Simulation summary

Within r2SCAN, an In atom (bonded to 6 O; 3.48 Å from the defect) at an O vacancy holding one H (charge +1; as H on metal; the missing O was bonded to 4 Zn; nearest metals Zn at 1.9 Å, Zn at 1.9 Å, Zn at 2.4 Å, Zn at 3.1 Å and Zn at 3.2 Å) in amorphous ternary oxide containing indium and zinc in a mole ratio of 1 to 2 (remark: not checked against measurements; a learned potential made the glass; without the cell's charged background, about 0.2 eV higher per unit of positive charge; with the core hole its sign may differ) is found to have an In 1s BE shift (initial state only) vs. mean In BE of the defect-free film of -0.02 eV and an In 1s binding energy shift in the initial-state approximation, relative to the same atom without the defect of -0.06 eV.

Within r2SCAN, an In atom (with a share of the trapped electrons; neighbours O at 2.17, 2.28, 2.36, 2.36 and 2.37 Å; nearest metal In at 2.85 Å; 2.47 Å from the defect) at interstitial H (charge -1; as a hydroxyl; nearest metals Zn at 2.3 Å, In at 2.5 Å, Zn at 2.5 Å, In at 2.7 Å and In at 3.0 Å) in amorphous InGaZnO_x (In/Ga/Zn molar ratio 3/1/1) (remark: not checked against measurements; a learned potential made the glass; metals trap two of the electrons, and in HSE06 such forms are almost never as stable as charge +1; without the cell's charged background, about 0.2 eV higher per unit of positive charge; with the core hole its sign may differ) is found to have an In 1s BE shift (initial state only) vs. mean In BE of the defect-free film of 0.58 eV and an In 1s binding energy shift in the initial-state approximation, relative to the same atom without the defect of 0.18 eV.

An In atom (bonded to 5 O; 3.56 Å from the defect) at an O vacancy holding one H (charge -1; as H on metal; the missing O was bonded to 2 In and 1 Ga; nearest metals Ga at 1.6 Å, In at 1.7 Å, In at 2.4 Å, Zn at 3.3 Å and Zn at 3.7 Å) in amorphous InGaZnO_x (In/Ga/Zn molar ratio 5/1/6) was studied in r2SCAN (remark: not checked against measurements; a learned potential made the glass; it may ionize in a larger cell; metals trap two of the electrons, and in HSE06 such forms are almost never as stable as charge +1; without the cell's charged background, about 0.2 eV higher per unit of positive charge; with the core hole its sign may differ), where its In 1s BE shift (initial state only) vs. mean In BE of the defect-free film equals -0.07 eV and its In 1s binding energy shift in the initial-state approximation, relative to the same atom without the defect equals -0.01 eV.

Within r2SCAN, an In atom (neighbours O at 2.08, 2.13, 2.21, 2.30 and 2.30 Å; H at 2.09 Å; nearest metal Zn at 3.16 Å; 2.07 Å from the defect) at an O vacancy holding two H (charge 0; as two H on metals; the missing O was bonded to 4 In; nearest metals In at 2.1 Å, In at 2.2 Å, In at 2.5 Å, In at 2.5 Å and Ga at 3.6 Å) in amorphous InGaZnO_x (In/Ga/Zn molar ratio 3/1/2) (remark: not checked against measurements; a learned potential made the glass; with the core hole its sign may differ) is found to have an In 1s BE shift (initial state only) vs. mean In BE of the defect-free film of 0.60 eV and an In 1s binding energy shift in the initial-state approximation, relative to the same atom without the defect of 0.50 eV.